First-principles data

Q: What does r2SCAN+rVV10 give for the (10-10) surface of CaP in P-62m (against: water)?
A: The semilocal ionisation energy is 3.26 eV and the semilocal electron affinity is 2.67 eV.

Q: What does DFT-r2SCAN give for the (0001) surface of BaSb2O6 in P-31m (remark: about 2.7 eV more on a face of like energy)?
A: The semilocal ionisation energy is 4.85 eV and the semilocal electron affinity is 1.07 eV.

Task: estimate the DFT-r2SCAN result for the (0 1 2) surface of pyroxene-type GaBiO3 (against: GaAs).
Answer: semilocal ionisation energy 6.49 eV and semilocal electron affinity 4.11 eV

Q: What does r2SCAN+rVV10 give for the (010) surface of AlSiCN in Pmn21 (remark: from the mean of two faces 0.8 eV apart)?
A: The semilocal ionisation energy is 5.73 eV and the semilocal electron affinity is 2.23 eV.

Q: What does r2SCAN+rVV10 give for the (1 1 0) surface of M'-type gadolinium orthotantalate?
A: The semilocal ionisation energy is 7.86 eV and the semilocal electron affinity is 3.36 eV.

Task: estimate the r2SCAN+rVV10 result for the (3 1 2) surface of ordered Mg0.2Zn0.8Te in I-4.
Answer: semilocal ionisation energy 5.53 eV and semilocal electron affinity 3.47 eV

Q: What does r2SCAN+rVV10 give for the (0001) surface of NaLuS2 in R-3m?
A: The semilocal ionisation energy is 3.09 eV and the semilocal electron affinity is 0.49 eV.

Task: estimate the r2SCAN+rVV10 result for the (01-12) surface of ecandrewsite (zinc metatitanate).
Answer: semilocal ionisation energy 6.93 eV and semilocal electron affinity 3.47 eV

Q: What does r2SCAN+rVV10 give for the (1 1 0) surface of Sr2MgWO6 (strontium magnesium tungstate) in I4/m (remark: from the mean of two faces 1.6 eV apart)?
A: The semilocal ionisation energy is 5.71 eV and the semilocal electron affinity is 2.26 eV.

Task: estimate the r2SCAN+rVV10 result for the (11-20) surface of ordered MgTe0.5Se0.5 in R3m (atoms: as cut).
Answer: semilocal ionisation energy 4.92 eV and semilocal electron affinity 2.46 eV

Task: estimate the r2SCAN+rVV10 result for the (10-12) surface of RbHgNO3Br2 in P63/mmc (atoms: as cut).
Answer: semilocal ionisation energy 7.04 eV and semilocal electron affinity 3.68 eV

Q: What does r2SCAN+rVV10 give for the (-1 1 1) surface of ZnCu2SiSe2S2 in P1 (remark: from the mean of two faces 0.7 eV apart; a learned potential puts a cut that couldn't be used 0.14 J/m² lower)?
A: The semilocal ionisation energy is 5.97 eV and the semilocal electron affinity is 4.40 eV.

Q: What does DFT-r2SCAN give for the (1 0 0) surface of zinc gallium oxide spinel?
A: The semilocal ionisation energy is 6.82 eV and the semilocal electron affinity is 3.58 eV.

Task: estimate the DFT-r2SCAN result for the (010) surface of Sc2OSe2 in C2/m (remark: about 1.2 eV more on a face of like energy).
Answer: semilocal ionisation energy 4.95 eV and semilocal electron affinity 3.54 eV

Q: What does r2SCAN+rVV10 give for the (110) surface of Rb2HgSe2 in Pbam (atoms: as cut)?
A: The semilocal ionisation energy is 3.69 eV and the semilocal electron affinity is 1.57 eV.

Task: estimate the r2SCAN+U+rVV10 result for the (0 1 0) surface of W2GdRbO8 in C2/c (atoms: as cut).
Answer: semilocal ionisation energy 3.36 eV and semilocal electron affinity -0.77 eV

Task: estimate the DFT-r2SCAN result for the (1 1 1) surface of TiCa2O4 in Pbam (atoms: as cut).
Answer: semilocal ionisation energy 5.70 eV and semilocal electron affinity 2.60 eV

Q: What does r2SCAN+rVV10 give for the (0 1 0) surface of ScBiO4 in Cmmm (against: Si)?
A: The semilocal ionisation energy is 7.77 eV and the semilocal electron affinity is 7.02 eV.

Q: What does r2SCAN+rVV10 give for the (11-20) surface of 8H-carborundum (atoms: as cut)?
A: The semilocal ionisation energy is 6.03 eV and the semilocal electron affinity is 3.93 eV.
Experiment gives SiC (cubic, F-43m) an ionisation energy of 7 eV (photoemission threshold). Experiment gives SiC (phase not stated) an electron affinity of 4 eV.

Q: What does r2SCAN+rVV10 give for the (1 1 0) surface of chalcopyrite silver gallium diselenide (atoms: as cut, against: water)?
A: The semilocal ionisation energy is 5.40 eV and the semilocal electron affinity is 4.56 eV.

Task: estimate the r2SCAN+rVV10 result for the (11-20) surface of Sr3GeS4 in R3m (remark: a learned potential puts a cut that couldn't be used 0.11 J/m² lower).
Answer: semilocal ionisation energy 3.17 eV and semilocal electron affinity 1.65 eV

Task: estimate the r2SCAN+rVV10 result for the (1 1 0) surface of ferroelectric strontium bismuth tantalum oxide (against: CdTe).
Answer: semilocal ionisation energy 6.82 eV and semilocal electron affinity 3.91 eV
In the lab, SrBi2Ta2O9 (Cmc21) shows an electron affinity of 3.4 eV (film, XPS).

Q: What does DFT-r2SCAN give for the (0 1 0) surface of Al2BeSiN4 in Pc?
A: The semilocal ionisation energy is 6.21 eV and the semilocal electron affinity is 0.47 eV.

Task: estimate the r2SCAN+rVV10 result for the (0 0 1) surface of MoK2F5 in Pnma (remark: the crystal distorts in a learned potential).
Answer: semilocal ionisation energy 3.35 eV and semilocal electron affinity 0.31 eV

Q: What does DFT-r2SCAN give for the (1 1 1) surface of ZrCa2O4 in Pbam (atoms: as cut)?
A: The semilocal ionisation energy is 5.89 eV and the semilocal electron affinity is 1.51 eV.

Q: What does r2SCAN+rVV10 give for the (1 0 0) surface of HgDyCsTe3 in Cmcm (atoms: as cut, against: water) (remark: a learned potential puts a cut that couldn't be used 0.06 J/m² lower; 4f levels left out)?
A: The semilocal ionisation energy is 4.31 eV, the semilocal electron affinity is 3.03 eV, the margin for making hydrogen at pH 7 without a hybrid is 1.00 eV, the margin for making oxygen at pH 7 without a hybrid is -0.94 eV and the limiting margin for splitting neutral water without a hybrid is -0.94 eV.

Task: estimate the DFT-r2SCAN result for the (1 0 0) surface of zircon-type thorium orthogermanate (atoms: as cut, against: GaAs).
Answer: semilocal ionisation energy 7.90 eV and semilocal electron affinity 3.17 eV

Task: estimate the DFT-r2SCAN result for the (001) surface of MgTe2O5 in Pbcn.
Answer: semilocal ionisation energy 4.70 eV and semilocal electron affinity 1.96 eV

Q: What does r2SCAN+rVV10 give for the (1 1 0) surface of zinc blende cadmium(II) sulfide in F-43m?
A: The semilocal ionisation energy is 6.30 eV and the semilocal electron affinity is 4.81 eV.
In experiments on CdS (P63mc), the electron affinity is 4.6 eV. In experiments on CdS (phase not stated), the ionisation energy is 6.7 eV (single crystal, (110) face, 1x1 surface).

Task: estimate the r2SCAN+rVV10 result for the (110) surface of Ti3Sn2O10 in P-421m (against: TiO2).
Answer: semilocal ionisation energy 7.58 eV and semilocal electron affinity 5.19 eV

Q: What does r2SCAN+rVV10 give for the (11-20) surface of InSb3O6 in R-3?
A: The semilocal ionisation energy is 5.67 eV and the semilocal electron affinity is 3.02 eV.

Q: What does r2SCAN+rVV10 give for the (111) surface of Li4Zr3O8 in C2/m (remark: from the mean of two faces 0.8 eV apart; a learned potential puts a cut that couldn't be used 0.37 J/m² lower; the crystal distorts in a learned potential)?
A: The semilocal ionisation energy is 5.85 eV and the semilocal electron affinity is 2.26 eV.